Computed values

[PBEsol] CsMg4Sb3 (P4/mmm): hole mass (harmonic mean over directions) = 0.765 m_e, shear modulus (Hill average) = 15.42 GPa, Young's modulus (Hill average) = 37.84 GPa, elastic constant C11 = 60.38 GPa, elastic constant C12 = 10.21 GPa
[r2SCAN] ScWN3 (P21/m): hole mass (harmonic mean over directions) = 0.630 m_e, shear modulus (Hill average) = 55.92 GPa, Young's modulus (Hill average) = 141.9 GPa, Poisson's ratio (Hill average) = 0.269, longitudinal speed of sound in a polycrystal = 5.174 km/s
[mBJ] K2TlPO4 (I-42m) (remark: doubtful): hole mass (harmonic mean over directions) = 2.241 m_e
[r2SCAN] NaGaGe (P63/mmc) (remark: doubtful: two programs disagree under PBEsol): hole mass (harmonic mean over directions) = 0.103 m_e
[MS-PBEl] Mg4P2O (I4/mmm) (remark: doubtful): hole mass (harmonic mean over directions) = 0.592 m_e
[HLE17] LaZrSbO6 (P312) (remark: doubtful): hole mass (harmonic mean over directions) = 3.941 m_e
[vdW-DF-cx] K2Cs2SSe (P4mm) (remark: doubtful): hole mass (harmonic mean over directions) = 1.900 m_e
[HSE06] MgHgZn2Te4 (I-42m): hole mass (harmonic mean over directions) = 0.267 m_e, shear modulus (Hill average) = 18.38 GPa, Young's modulus (Hill average) = 48.22 GPa, elastic constant C11 = 57.41 GPa, elastic constant C12 = 34.40 GPa, elastic constant C13 = 35.10 GPa
[mTASK] CuAgCdGeS2Te2 (C2) (remark: doubtful): hole mass (harmonic mean over directions) = 0.329 m_e
[WC] Cd2MgBeS2Se2 (Pm): hole mass (harmonic mean over directions) = 0.408 m_e
[HSE06] ZnHgPb2O6 (R3) (remark: doubtful): hole mass (harmonic mean over directions) = 0.939 m_e
[LDA] Li2BeSiSe4 (I-4): hole mass (harmonic mean over directions) = 0.451 m_e
[PBEsol] YTaN2O (Pmc21): hole mass (harmonic mean over directions) = 0.663 m_e, shear modulus (Hill average) = 97.51 GPa, Young's modulus (Hill average) = 246.2 GPa, Poisson's ratio (Hill average) = 0.262, longitudinal speed of sound in a polycrystal = 6.004 km/s
[BEEF-vdW] InAt3 (C2/m) (remark: doubtful): hole mass (harmonic mean over directions) = 1.268 m_e
[r2SCAN] Ca4Sc6O13 (I-43m) (remark: doubtful): hole mass (harmonic mean over directions) = 6.962 m_e
[TM] Mg2SeCl2 (P-3m1): hole mass (harmonic mean over directions) = 0.522 m_e